With DFT (r2SCAN), we obtain for O on N's site with added H near the interface of Al2O3 on GaN(0001) (in the GaN, 4.1 Å away from interface 1 with Al₂O₃, gallium face (0001)) (remark: one site in one model; the passivant doesn't stay bonded at the defect; its depth differs with its charge; not checked against measurements) a H binding energy Eb (free-atom reference, EF at the GaN VBM, positive = bound) of 2.91 eV and an energy cost of removing the bound H as a free atom with EF at mid-gap of GaN of 1.73 eV.

Calculations on PF₃-covered Rh(100) (cell cross-section 1.16 nm^2) with RPBE//rev-vdW-DF2 yield an adsorption energy per adsorbate averaged over the adlayer, 0.9 per square nanometre, negative if bound of -1.27 eV, an adsorption energy per adsorbate averaged over the adlayer, 1.7 per square nanometre, negative if bound of -1.25 eV, an adsorption energy per adsorbate averaged over the adlayer, 2.6 per square nanometre, negative if bound of -1.25 eV, an adsorption energy per adsorbate averaged over the adlayer, 3.4 per square nanometre, negative if bound of -1.24 eV, an adsorption energy per adsorbate averaged over the adlayer, 4.3 per square nanometre, negative if bound of -1.16 eV and an adsorption energy per adsorbate averaged over the adlayer, 5.2 per square nanometre, negative if bound of -0.91 eV.

With ωB97M-V//r²SCAN+rVV10, we obtain for Zr(NMe2)4 adsorbed on hydroxylated monoclinic HfO2(001), with 7.6 bridging OH per nm² (non-dissociative adsorption, θ = 0.95 nm⁻²) (remark: not checked against measurements; at best metastable, as a reacted form is lower in r2SCAN+rVV10) an adsorption energy (negative if bound) of -2.76 eV.

Calculations on interstitial Zr in monoclinic ZrO2 (space group P21/c) (net spin 1 μB at charge +3 and 0 μB at charge +2) with HISS (remark: such values missed their lab check) yield a Franck–Condon relaxation energy in charge state +3 after a vertical transition from charge state +2 of 0.87 eV, a dimensionless Huang–Rhys coupling constant S for the defect relaxing in charge state +3 from its charge +2 geometry of 21, an accepting-mode phonon energy ħΩ for charge state +3, along the +3/+2 configuration coordinate of 34 meV, a Franck–Condon relaxation energy in charge state +2 after a vertical transition from charge state +3 of 0.75 eV, a dimensionless Huang–Rhys coupling constant S for the defect relaxing in charge state +2 from its charge +3 geometry of 19 and an accepting-mode phonon energy ħΩ for charge state +2, along the +3/+2 configuration coordinate of 31 meV.

With ωB97M-V/SMD//B3LYP-D4, we obtain for the aqueous cleavage of the Ti-O bond of Ti(OH)3-OTi(OH)3 (a cluster model of TiO2) by HF (no further explicit waters, etchant at 1 mol/L, a path on which the metal first binds the new group) (remark: this method missed its lab check; includes the metal's uptake of water; the metal may hold too few waters; forms with a further bridge, which can be much lower, were left out) a ΔGRC relative to isolated reactants (T = 25 °C) of -6.7 kJ/mol, an activation free energy ΔG‡ from the isolated reactants to TS1 at 25 °C (H transfer with formation of the Ti-F bond) of -0.9 kJ/mol, a ΔG(INT1) at 25 °C relative to separated reactants (scissile bond intact, incoming non-water ligand coordinated to the metal) of -46.5 kJ/mol, a relative Gibbs energy of TS2 (2 H transfers, 25 °C, separated reactants = 0) of 23.9 kJ/mol, a relative free energy of the bond-intact second intermediate bearing a new non-aqua ligand on the metal (25 °C, sum of isolated reactants set to zero) of -13.3 kJ/mol and a Gibbs free energy of TS3 (Ti-O bond cleavage) relative to the separated reactants at 25 °C of -3.6 kJ/mol.

Calculations on an ordinary bond between two Ge atoms near the GeO₂/Ge(001) boundary in model 2 (0.0 Å into the Ge from interface 1, total charge 0, reaction: Ge-Ge + H2O → Ge-OH + H-Ge) with HISS (remark: one path at one site in one model; the bonds that change differ from those named; not checked against measurements) yield an activation barrier in the forward direction of 1.99 eV, a back-reaction barrier, Eb,rev of 1.23 eV and an EFS − EIS of 0.76 eV.

Calculations on an In atom (neighbours O at 2.03, 2.07, 2.08 and 2.11 Å; nearest metal Ga at 3.32 Å; 2.54 Å from the defect) at interstitial H (charge +1; as a hydroxyl; nearest metals In at 2.5 Å, In at 2.5 Å, In at 2.7 Å, Zn at 3.0 Å and In at 3.3 Å) in non-crystalline In–Ga–Zn oxide with [In]:[Ga]:[Zn] = 2:1:2 with LAK on r²SCAN geometries (remark: such values missed their lab check, which had only other elements; a learned potential made the glass) yield a ¹¹⁵In quadrupolar coupling constant C_Q of 219 MHz and an electric field gradient asymmetry parameter of 0.37.

With hybrid DFT (HSE06), we obtain for a Si dangling bond (backed by three Si, a centre of the Pb family) with added OH near the interface of Si(110)/SiO₂ interface (0.8 Å from interface 2 on the Si side) (remark: one site in one model; the site was built around H, so may be tight; a lower structure may be missing; not checked against measurements) an E_bind (>0 = bound) relative to free OH•, charge 0 before and after of 4.28 eV, a binding energy (positive if bound) relative to a free OH radical, Fermi level at the VBM of Si of 4.12 eV, an E_bind (gas-phase OH radical reference, >0 = bound), EF at midgap of Si of 4.28 eV and a ΔEb (positive if bound) vs. free •OH, EF = Ec of Si of 4.28 eV.

Calculations on Ti transport along the Σ9 (221) symmetric [11̄0]-tilt grain boundary in face-centered cubic Al with RPBE (remark: the same calculation in r2SCAN missed its lab check) yield a Q ∥ [11̄0] (incl. any defect formation) of 1.18 eV, a Q ∥ [114̄] (incl. any defect formation) of 1.37 eV, an activation energy in the easiest direction minus the bulk value of -0.88 eV and an activation enthalpy of s·δ·Dgb relative to volume diffusion, lowest-energy direction of -0.80 eV.

Calculations on Hf replacing Ta (Hf_Ta) in tantalum nitride (TaN) (space group P6̄m2, No. 187) with optB86b-vdW on r²SCAN geometries (remark: not checked against measurements) yield a Hf impurity formation energy, referenced to bulk Hf and bulk Ta of -0.36 eV.

With r²SCAN+rVV10, we obtain for the band of the Mo-O stretch of O bonded to Mo (one mode per cell) at the reacting site after the step MoO2Cl2 → MoO2Cl* + Cl* on clean (111) surface of platinum (supercell cross-section 1.1 nm²) (remark: not checked against measurements; the product may have lower forms) an infrared intensity I⊥ (per cell, field perpendicular to the surface plane) of 22 km/mol.

Calculations on an In atom (neighbours O at 2.06, 2.07, 2.15, 2.27 and 2.36 Å; nearest metal Zn at 3.05 Å; 5.45 Å from the defect) at an O vacancy holding one H (charge 0; as H on metal; the missing O was bonded to 2 In, 1 Ga and 1 Zn; nearest metals In at 2.1 Å, Zn at 2.2 Å, In at 2.3 Å, Ga at 3.2 Å and Ga at 3.4 Å) in amorphous InGaZnO4 (cooled at 270 K/ps) with DFT (r2SCAN) (remark: not checked against measurements; a learned potential made the glass; it may ionize in a larger cell; this method's Ga and In couplings were 30 to 70% too small in two measured radicals; the isotropic part lacks core polarization; this form is never the stable one in HSE06) yield a ¹¹⁵In Fermi contact hyperfine coupling of 105 MHz, a ¹¹⁵In hyperfine interaction along the principal axis of weakest coupling of 104 MHz, a ¹¹⁵In hyperfine coupling tensor principal component (intermediate in magnitude) of 104 MHz and a principal value of A(¹¹⁵In) with the largest magnitude of 107 MHz.

With HISS, we obtain for an oxygen–zirconium divacancy (Va_O–Va_Zr) in hafnium zirconium oxide (HfZrO₄) (space group Pc, No. 7) (O site, 1 Hf + 2 Zr neighbours at a mean 2.11 Å, net moment 0 μB at charge 0 and 1 μB at charge -1) (remark: one charge is never the lowest (negative U); the carrier changes its orbital on the way; one vibration describes it poorly; from an extrapolated curve; such barriers missed their lab check, and real ones can be far lower) an electron capture barrier Eb (classical, CCD, initial charge state q = 0) of 0.00 eV and a Marcus activation energy for electron capture by the defect in charge state 0 of 0.01 eV.

With RPBE//rev-vdW-DF2, we obtain for the reaction Cu(P(CH3)3)(Cp)* → Cu(Cp)* + P(CH3)3* on Al-terminated θ-CuAl2(001) precovered with 6.0 C2H5 per nm² (1.83 nm² cell) (remark: the surface itself rearranges; the layer rearranges into a higher form than its reference, and a lower one may exist; the search may have missed a lower arrangement of the layer; getting through the layer probably has a higher barrier) a saddle-point energy with respect to the gaseous reactant of 3.61 eV.

With r²SCAN on HSE06 geometries, we obtain for Fe replacing La (Fe_La) in hexagonal La₂O₃ (net charge +2, electron spin 7/2, roughly Cs local symmetry) a combined contribution of all iron atoms to the net spin magnetisation of 4.07 electrons, a combined contribution of all lanthanum atoms to the net spin magnetisation of 0.03 electrons and a combined contribution of all oxygen atoms to the net spin magnetisation of 2.90 electrons.

Calculations on TaBr₅(a) → TaBr₄(a) + Br(a) on Si-terminated TaSi₂(101̄2) predosed to a coverage of 7.9 Cl atoms/nm² (cell cross-section 1.53 nm^2) with rev-vdW-DF2 (remark: this method missed its lab check on clean surfaces' barriers; the surface itself rearranges; counts from the reactant's rearranged layer; the top may be too high, as its layer is in a higher form than the reactant's; may include a further rebuilding of the surface; the clean surface was searched harder than the layer; it binds differently on the clean surface) yield a ΔETS relative to the clean surface (gas-phase reference for both) of 2.69 eV.

Calculations on Zr on Si's site next to Zr on Si's site in α-quartz SiO2 (space group P3221) (charge +1, spin 1/2, about C1 symmetry, nucleus: O with 1 Si at 1.62 Å and 1 Zr at 1.90 Å, 2.51 Å from the atom with the most spin) with r²SCAN on HSE06 geometries (remark: in a test radical the isotropic part was over 25% off the all-electron value) yield an isotropic ¹⁷O HFCC of -8.49 MHz and an electron–nuclear dipolar coupling constant T for ¹⁷O (A∥ = A_iso + 2T) of -9.49 MHz.

Calculations on V on Zr's site in amorphous Ni50Zr50 (mean over sites) with RPBE on r²SCAN geometries (remark: not checked against measurements; a learned potential made the glass; only 2 sites gave a value) yield a substitution energy relative to bulk V and bulk Zr of 0.61 eV.

Calculations on the reaction Br(g) → Br(surface) on Br-adsorbed Nb(110) (θ = 6.5 Br/nm², initially adsorbate-free surface) (0.92 nm^2 surface supercell) with rev-vdW-DF2//r²SCAN+rVV10 (remark: r2SCAN+rVV10 missed its lab check) yield an avg. reaction energy, zero to current coverage of -4.30 eV.

With r²SCAN on r²SCAN+rVV10 geometries, we obtain for a C atom (bonded to 3 H and C) of intact adsorbed EtNH2 on clean NiAl(110) slab (1.08 nm⁻² coverage) (remark: the hole is probably overscreened in this small cell; a charge-transfer final state, so the main line may lie higher) a Q_Bader of C (final state, incl. core-hole charge) of -1.16 e and a gain in QTAIM electron population of the adsorbate due to the core hole (exaggerates the charge transfer) of 0.53.

Calculations on an O atom (neighbours Ga at 1.95 Å (which has 4 O), Zn at 2.05 Å (4 O), Ga at 2.14 Å (3 O), Ga at 2.19 Å (5 O); 2.92 Å from the defect) at an O vacancy (charge 0; the missing O was bonded to 2 Ga and 1 Zn; nearest metals Ga at 1.5 Å, Ga at 1.8 Å, Ga at 3.2 Å, Zn at 3.3 Å and Zn at 3.4 Å) in non-crystalline In–Ga–Zn oxide with [In]:[Ga]:[Zn] = 1:1:2 (spectrum broadened by 1 eV, photon energies calibrated using the experimental ZnO peak) with LAK with a full core hole on r²SCAN geometries (remark: not checked against measurements; a learned potential made the glass; includes a lasting rearrangement of the glass) yield a σ_peak (O K-edge absorption, 1st of 3 peaks) of 1.52 Mb, a maximum cross-section σ_max of O K-edge absorption peak 2 of 3 of 0.45 Mb and a σ_peak (O K-edge XAS, peak 3 of 3) of 0.40 Mb.

Calculations on HBr adsorbed on Mo/Si-terminated tetragonal MoSi2(110) with r²SCAN+rVV10//rev-vdW-DF2 (remark: the same calculation in rev-vdW-DF2 missed its lab check on binding energies) yield a Gibbs adsorption energy within the harmonic approximation at 200 °C and 10 Pa of 0.41 eV, a Gibbs adsorption energy within the harmonic approximation at 300 °C and 10 Pa of 0.62 eV and a Gibbs adsorption energy within the harmonic approximation at 400 °C and 10 Pa of 0.83 eV.

Calculations on the reaction Se-Se + HF → Se-F + H-Se of one molecule with one Se-Se bond in a-As₂Se₃ (at one typical 2.37 Å bond, attacked Se bonded to 1 Se and 1 As, leaving Se bonded to 1 Se and 1 As at 90° to the bond) with r²SCAN+rVV10 (remark: a learned potential made the glass) yield a ZPE correction to the energy of the reactant complex (relative to the isolated molecule and pristine glass) of 0.04 eV and a ZPE correction to the reaction energy (from the gas-phase molecule and pristine glass) of -0.01 eV.

With r²SCAN with half a core hole, we obtain for an O atom (neighbours Ga at 1.90 Å (which has 5 O), In at 2.15 Å (6 O), Zn at 2.20 Å (5 O), In at 2.27 Å (5 O)) in non-crystalline In–Ga–Zn oxide with [In]:[Ga]:[Zn] = 3:2:1 (pristine, quenched model 3, 1 eV broadening, energies calibrated against the measured ZnO peak) (remark: not checked against measurements; a learned potential made the glass) a σ_peak (O K-edge absorption, 1st of 4 peaks) of 1.25 Mb, a maximum cross-section σ_max of O K-edge absorption peak 2 of 4 of 0.76 Mb, a σ_peak (O K-edge XAS, peak 3 of 4) of 0.73 Mb and an oxygen K-edge X-ray absorption cross section at peak 4 of 4 of 0.52 Mb.

With DFT (r2SCAN), we obtain for CaCu₉Cd₂ intermetallic (space group P4/mbm, No. 127) a unit-cell edge length a of 8.313 angstrom and a cell length c of 5.009 angstrom.

With hybrid DFT (HSE06), we obtain for the complex formed by Ti replacing Hf and Y replacing Hf (Ti_Hf–Y_Hf) in HfSiO₄ (space group I4₁/amd, No. 141) (charge 0, spin 1/2, about C1 symmetry, nucleus: Ti with 8 O at 1.96 to 2.57 Å, part of the defect, 2.18 Å from the atom with the most spin) a ∫(ρ↑ − ρ↓) dV over the atom's Voronoi cell of -0.024 electrons, a s-orbital spin population in the atom's PAW sphere of -0.002 electrons, a PAW-sphere p spin population of the atom of -0.002 electrons and a Nd↑ − Nd↓ in the atom's PAW sphere of -0.022 electrons.

With harmonic transition-state theory on r²SCAN+rVV10//rev-vdW-DF2, we obtain for Ru(acac)2(CO)₂* → Ru(acac)(CO)₂* + acac* on Ru(101̄5) with 5.9 NH nm⁻² preadsorbed (1.69 nm² cell, acac: acetylacetonate) (remark: the same calculation in rev-vdW-DF2 missed its lab check on clean surfaces' barriers; the layer rearranges into a higher form than its reference, and a lower one may exist; the search may have missed a lower arrangement of the layer; DFT didn't follow the whole path; may be too fast, as any rise to the separated fragments isn't counted) a base-10 logarithm of the forward reaction rate constant in s⁻¹ at 200 °C of -4.4, a base-10 logarithm of the forward reaction rate constant in s⁻¹ at 300 °C of -1.0, a base-10 logarithm of the forward reaction rate constant in s⁻¹ at 400 °C of 1.5 and a log10 of the reactive uptake coefficient at 300 °C, excluding site blocking by the layer of 0.0.

With transition-state theory with Eckart tunneling on r²SCAN-D4//ωB97X-D3(BJ), we obtain for TiHI₃ + SiH₄ → TiH₂I₂ + SiH₃I (gas-phase ligand exchange) (remark: not checked against measurements) a decadic logarithm of the reaction rate constant in cm³ per molecule per second at 100 °C in the high-pressure limit of -25.7, a decadic logarithm of the reaction rate constant in cm³ per molecule per second at 200 °C in the high-pressure limit of -22.5, a decadic logarithm of the reaction rate constant in cm³ per molecule per second at 300 °C in the high-pressure limit of -20.9 and a decadic logarithm of the reaction rate constant in cm³ per molecule per second at 400 °C in the high-pressure limit of -19.8.

Calculations on a short-circuited metal-ferroelectric-metal capacitor with (001)-oriented Pca21 HfO₂ and RuAl(110) electrodes (8 cation layers thick, CsCl-type RuAl strained to match the film, abrupt interfaces, single domain, polarization referenced to cubic fluorite) with r²SCAN+rVV10 (remark: this method missed its lab check; includes any change in the interface's bonding) yield an electron barrier change ΔΦn upon polarization switching (away from the electrode minus toward it) of -0.66 eV and an effective interfacial screening length of -0.047 angstrom.

With transition-state theory with Eckart tunneling on ωB97M-V//ωB97X-D3(BJ), we obtain for the gas-phase abstraction Rh(EtCp)(chd) + Br → Rh(cyclo[C(CHCH3)CHCHCHCH])(chd) + HBr (chd: 1,3-cyclohexadiene) (remark: not checked against measurements; overstated, as the saddle lies below the reactants) a base-10 logarithm of the high-pressure-limit probability of reaction per collision at 100 °C of -2.1, a base-10 logarithm of the high-pressure-limit probability of reaction per collision at 200 °C of -2.2, a base-10 logarithm of the high-pressure-limit probability of reaction per collision at 300 °C of -2.3 and a base-10 logarithm of the high-pressure-limit probability of reaction per collision at 400 °C of -2.3.

With DFT (r2SCAN), we obtain for Be on Si's site next to Sc on Si's site in 4H-SiC (space group P63mc) (in its lowest form at each charge) (remark: not checked against measurements) a lowest eigenvalue of the elastic dipole tensor in charge state -2, with the Fermi level at the VBM (positive for lattice expansion) of 8.1 eV, an elastic dipole tensor, middle principal component, q = -2, EF at VBM, positive if the defect expands the lattice of 12.3 eV and a maximum eigenvalue of the elastic dipole tensor Pij for q = -2 and EF = E_VBM (positive = expansive) of 12.8 eV.

With DD-PBE0 on HSE06 geometries, we obtain for Pt on Mg's site in MgO (space group Fm-3m) (charge +1, spin 1/2, about D4h symmetry, nucleus: O with 1 Pt at 2.06 Å and 5 Mg at 2.13 to 2.18 Å, 2.06 Å from the atom with the most spin, mean of 4 alike) an isotropic ¹⁷O HFCC of -8.69 MHz, an electron–nuclear dipolar coupling constant T for ¹⁷O (A∥ = A_iso + 2T) of -2.69 MHz, a ¹⁷O nuclear quadrupole coupling e²Qq/h of -6.25 MHz and a ∫(ρ↑ − ρ↓) dV over the atom's Voronoi cell of 0.010 electrons.